DFT results

reaction of H3O⁺(aq) with the SiO2 model cluster SiF3-OSi(OH)3 that hydrolyzes the Si–O bond, associative pathway, 4 additional explicit waters, etchant concentration 1 mol/L
functional: LC-ωPBE-D3(BJ)/SMD//B3LYP-D4
remark: this method missed its lab check; in ωB97M-V/SMD it lies below a neighboring minimum, so is no barrier from that side; probably too high, as the hydronium must stay beside the bond
ΔG(separated reactants → TS2) at 25 °C (H transfer): 32.0 kJ mol⁻¹

aqueous cleavage of the Si-O bond of Si((CH2)3NH2)(OH)2-OSiH3 (a cluster model of a low-k film or a silane's monolayer) by acid hydrolysis with H3O⁺, associative pathway, 3 additional explicit waters, etchant concentration 1 mol/L
functional: PBE0-D3(BJ)/SMD//B3LYP-D4
remark: this method missed its lab check; in ωB97M-V/SMD it lies below a neighboring minimum, so is no barrier from that side
ΔG(separated reactants → TS2) at 25 °C (H transfer): 56.3 kJ mol⁻¹
ΔG‡ for Si-O cleavage with H transfer via TS3 measured from the separated reactants at 25 °C: 50.9 kJ mol⁻¹

aqueous cleavage of the Ge-O bond of GeH2(GeH3)-OH (a cluster model of germanium) by F⁻, associative pathway, 3 additional explicit waters, etchant concentration 1 mol/L
functional: ωB97M-V/SMD//B3LYP-D4
remark: this method missed its lab check; no saddle was found, so a constrained structure stands in for it; in ωB97M-V/SMD it lies below a neighboring minimum, so is no barrier from that side
G(TS2) − G(separated reactants) for the Ge–O bond-breaking step at 25 °C: 80.8 kJ mol⁻¹

aqueous oxidation of the Si-P bond of SiH2(OH)-PH2 (a cluster model of phosphorus-doped silicon) by H2O2, 3 extra explicit H2O, [etchant] = 1 M, multistep oxidation pathway
functional: ωB97M-V/SMD//B3LYP-D4
remark: this method missed its lab check; in ωB97M-V/SMD it lies below a neighboring minimum, so is no barrier from that side
ΔG(TS2, 2 H transfers) vs. separated reactants at 25 °C: 77.4 kJ mol⁻¹

the aqueous oxidation of the Si-Si bond of Si(OH)3-Si(SiH3)(GeH3)2 (a cluster model of SiGe) by peracetic acid, 3 further explicit waters, etchant at 1 mol/L, multistep oxidation
functional: ωB97M-V/C-PCM//B3LYP-D4
remark: this method missed its lab check; in ωB97M-V/SMD it lies below a neighboring minimum, so is no barrier from that side
ΔG(separated reactants → TS2) at 25 °C (H transfer): 57.4 kJ mol⁻¹

aqueous cleavage of the Si-O bond of Si(CH=CH2)(CH3)2-OSiH3 (a cluster model of a silylated oxide or low-k film) by water (helped by H3PO4), associative pathway, 3 additional explicit waters, etchant concentration 1 mol/L
functional: LC-ωPBE-D3(BJ)/SMD//B3LYP-D4
remark: this method missed its lab check; in ωB97M-V/SMD it lies below a neighboring minimum, so is no barrier from that side
free energy of the second transition state (Si–O bond breaking and 2 hydrogen transfers) with respect to the isolated reactants at 25 °C: 97.3 kJ mol⁻¹

OH⁻ attack on SiH(SiH3)2-H (a cluster representing silicon) with Si–H cleavage in water, associative pathway, 2 additional explicit waters, etchant concentration 1 mol/L
functional: ωB97M-V/C-PCM//B3LYP-D4
remark: this method missed its lab check; no saddle was found, so a constrained structure stands in for it
G(TS2) − G(separated reactants) for the Si–H bond-breaking step at 25 °C: 44.5 kJ mol⁻¹

aqueous cleavage of the Si-As bond of SiH2(OH)-AsH2 (a cluster model of arsenic-doped silicon) by OH⁻ with N(CH3)4⁺, 3 additional explicit water molecules, 1 M preassociated etchant, associative pathway
functional: ωB97M-V/SMD//B3LYP-D4
remark: this method missed its lab check; in ωB97M-V/SMD it lies below a neighboring minimum, so is no barrier from that side
G(TS2) − G(separated reactants) for the Si–As bond-breaking step at 25 °C: -14.9 kJ mol⁻¹

the aqueous cleavage of the Sc-O bond of ScF2(H2O)-OSc(OH)2(H2O) (a cluster model of Sc2O3) by H3PO4, 3 further explicit waters, etchant at 1 mol/L, a path on which the metal first binds the new group
functional: ωB97M-V/SMD//B3LYP-D4
remark: this method missed its lab check; in ωB97M-V/SMD it lies below a neighboring minimum, so is no barrier from that side; includes the metal's uptake of water; the metal may hold too few waters; forms with a further bridge, which can be much lower, were left out
ΔG(separated reactants → TS2) at 25 °C (H transfer): -131.3 kJ mol⁻¹

aqueous cleavage of the Si-O bond of SiF-O at a bridgehead of the cage Si(OSiH2O)3SiH (a cluster model of SiO2) by HF, associative pathway, 3 additional explicit waters, etchant concentration 1 mol/L
functional: r²SCAN-D4/SMD//B3LYP-D4
remark: this method missed its lab check; in ωB97M-V/SMD it lies below a neighboring minimum, so is no barrier from that side
ΔG(separated reactants → TS2) at 25 °C (H transfer): 32.9 kJ mol⁻¹

the aqueous cleavage of the Si-Ge bond of SiH(GeH3)2-GeH3 (a cluster model of SiGe) by OH⁻ with N(CH3)4⁺, 3 further explicit waters, etchant at 1 mol/L, its parts already together, associative path
functional: ωB97M-V/C-PCM//B3LYP-D4
remark: this method missed its lab check; no saddle was found, so a constrained structure stands in for it
G(TS2) − G(separated reactants) for the Si–Ge bond-breaking step at 25 °C: 21.1 kJ mol⁻¹

reaction in which aqueous H2O2 retains its O–O bond while splitting the Ge–N bond of a GeF3-NHGe(OH)3 cluster mimicking an oxidized germanium nitride surface, associative pathway, 3 additional explicit waters, etchant concentration 1 mol/L
functional: PBE0-D3(BJ)/SMD//B3LYP-D4
remark: this method missed its lab check; in ωB97M-V/SMD it lies below a neighboring minimum, so is no barrier from that side
ΔG(separated reactants → TS2) at 25 °C (H transfer): -5.8 kJ mol⁻¹
G(TS5) − G(separated reactants) for H transfer at 25 °C: -43.2 kJ mol⁻¹

SiH(GeH3)2-GeH3 + NH4⁺/F⁻ (aqueous Si–Ge cleavage, SiGe cluster model), 3 additional explicit water molecules, 1 M preassociated etchant, associative pathway
functional: r²SCAN-D4/SMD//B3LYP-D4
remark: this method missed its lab check; no saddle was found, so a constrained structure stands in for it
G(TS2) − G(separated reactants) for the Si–Ge bond-breaking step at 25 °C: 94.5 kJ mol⁻¹

reaction of SiH2(OH)-SiH3 with H2O2/HCl in water (Si-Si bond oxidation, silicon cluster model), 3 extra waters included explicitly, relative to the preassociated etchant at 1 M, multistep oxidation path
functional: LC-ωPBE-D3(BJ)/SMD//B3LYP-D4
remark: this method missed its lab check; in ωB97M-V/SMD it lies below a neighboring minimum, so is no barrier from that side
ΔG(separated reactants → TS2) at 25 °C (H transfer): 34.7 kJ mol⁻¹

the aqueous cleavage of the Ti-N bond of Ti(OH)3-NHTi(OH)3 (a cluster model of the oxidised surface of a nitride of Ti) by H3PO4, 3 further explicit waters, etchant at 1 mol/L, a path on which the metal first binds the new group
functional: ωB97M-V/C-PCM//B3LYP-D4
remark: this method missed its lab check; no saddle was found, so a constrained structure stands in for it; includes the metal's uptake of water; the metal may hold too few waters; forms with a further bridge, which can be much lower, were left out
relative Gibbs energy of TS2 (Ti-N cleavage and H transfer, 25 °C, separated reactants = 0): -46.5 kJ mol⁻¹

Si–N bond cleavage by aqueous HF2⁻ in the silicon nitride cluster model Si(OH)3-NHSi(NH2)3, associative pathway, 3 additional explicit waters, etchant concentration 1 mol/L
functional: ωB97M-V/C-PCM//B3LYP-D4
remark: this method missed its lab check; the vibrations don't confirm a saddle
G(TS2) − G(separated reactants) for the Si–N bond-breaking step at 25 °C: 14.5 kJ mol⁻¹